At the HSE06 level, a Pd-for-Si substitution (9-fold site) in pentaniobium trisilicide (Fmmm) (1/12 substitution) shows a density of states within about 0.4 eV of the Fermi energy of 0.282 states/eV per atom. According to r2SCAN+SOC, the (1 0 0) face of MgTi₂Ir₂ (P4/mbm) (thickness t = 11.1 Å) has a calculated electronic band gap of 0.00 eV. At the PBEsol level, a slab model of the (010) surface of TiW₂NbO₈ (around 10 Å in thickness, indices relative to the ordered structure's axes, outermost O exchanged for S) shows a mean distance to the closest neighbouring atom of 1.973 Å, an out-of-plane distance between the outermost atoms of 10.91 Å and a shortest interatomic distance between a substituted site and the remainder of the film of 2.304 Å. According to r2SCAN+rVV10, the (010) surface of LaCoC2 (Cc) (5.4 Å film) has a surface formation energy of 1.56 J/m^2. According to SOGGA, the (1 1 0) face of Heusler ScCu₂Al (thickness t = 8.7 Å) has a surface formation energy of 1.76 J/m^2. At the r2SCAN+SOC level, Cu₆As₂PS₇ (Pm) (far configuration) shows a density of states within about 0.4 eV of the Fermi energy of 0.302 states/eV per atom. According to HSE06, the (112̄0) face of CdZn₂S₂Te (P3m1) (thickness t = 10.2 Å) has a calculated lowest direct band-gap energy E_dir of 2.207 eV. According to HISS, CrPdP (P6̄2m) has a magnetization M of 1.07 μ_B/atom. At the r2SCAN level, the (1 0 0) face of SrMgPd (Pnma) (thickness t = 11.3 Å) shows a mean distance to the closest neighbouring atom of 2.844 Å, a height difference between the highest and lowest nuclei in the film of 10.46 Å and a minimum interatomic distance of 2.545 Å. At the r2SCAN level, ZrMnZn₂Cu₂ (Imm2) shows a calculated electronic band gap of 0.00 eV. At the PBEsol level, a Pb-for-Ag substitution (site 2 of 3) in Ag₄SiSe₄ (Cm) (1/16 substitution) shows a substitution energy E_sub of 0.07 eV. According to PET-MAD-S 1.6 (machine-learned potential), Ir₄InSe₈ (F4̄3m) has a bulk modulus B of 57 GPa. According to LDA, Cu substituting for Al in NiAs-type AlAs (P63/mmc) (5.56% Cu) has a density of states within about 0.4 eV of the Fermi energy of 0.284 states/eV per atom. At the OFR2 level, a neutral C interstitial in LaPdGa5 (P4/mmm) (28-atom cell) shows a density of states within about 0.4 eV of the Fermi energy of 0.357 states/eV per atom. According to vdW-DF3-opt2, an Y-for-La substitution in LaRuFeSi₂ (I4̄m2) (1/5 substitution) has a density of states within about 0.4 eV of the Fermi energy of 0.688 states/eV per atom. According to r2SCAN+SOC, the (10-10) surface of V3Mo3Sb2 (R32) (10.1 Å film) has a density of states within about 0.2 eV of the Fermi energy of 0.782 states/eV per atom.